Computed values

r2SCAN meta-GGA gives Y₄In₃GaSe₂ in No. 6 (remark: without LO-TO splitting) a maximum zone-center phonon frequency (no LO-TO splitting) of 229 1/cm.

PET-OMAD-S (machine-learned potential) gives LaRhGa₃ in No. 107 (remark: without LO-TO splitting) a maximum zone-center phonon frequency (no LO-TO splitting) of 237 1/cm.

HSE06 hybrid DFT gives Ag4Zn2InGa in Cmmm (+0.75% uniaxial strain along [001]) (remark: without LO-TO splitting) a maximum zone-center phonon frequency (no LO-TO splitting) of 163 1/cm.

MACE-MPA-0 (machine-learned potential) predicts that Mg₂HgSeTe₂ in No. 8 (constrained to the Cd₂HgSeTe₂ lattice) (remark: without LO-TO splitting) has a maximum zone-center phonon frequency (no LO-TO splitting) of 240 1/cm.

DFT (PBEsol) gives Ag₆S₂Se in No. 139 (remark: without LO-TO splitting) a maximum zone-center phonon frequency (no LO-TO splitting) of 226 1/cm.

optB88-vdW predicts that MgLi₂SiTe₄ in No. 121 (remark: without LO-TO splitting) has a maximum zone-center phonon frequency (no LO-TO splitting) of 377 1/cm.

HSE06 hybrid DFT predicts that Cd₃HgS₂Se₂ in No. 160 (ε_biax = +3% in the (10-10) plane) (remark: without LO-TO splitting) has a maximum zone-center phonon frequency (no LO-TO splitting) of 275 1/cm.

HSE06 hybrid DFT predicts that Tl₂H₂I₃Br in No. 42 (ε_biax = -1% in the (001) plane) (remark: without LO-TO splitting) has a maximum zone-center phonon frequency (no LO-TO splitting) of 1547 1/cm.

DFT (PBEsol) gives SrCuTeF in No. 129 (uniaxially strained by +1.2% along [100]) (remark: without LO-TO splitting) a maximum zone-center phonon frequency (no LO-TO splitting) of 267 1/cm.

r2SCAN meta-GGA predicts that Y3Ru2Ni in P4/mmm (-1% biaxial strain in the (110) plane) (remark: without LO-TO splitting) has a maximum zone-center phonon frequency (no LO-TO splitting) of 226 1/cm.

MACE-MPA-0 (machine-learned potential) gives CaCuN in P42/mmc (remark: without LO-TO splitting) a maximum zone-center phonon frequency (no LO-TO splitting) of 651 1/cm.

HSE06 hybrid DFT predicts that L12 CrPd₃ in No. 221 (remark: not the ground state; without LO-TO splitting) has a maximum zone-center phonon frequency (no LO-TO splitting) of 205 1/cm.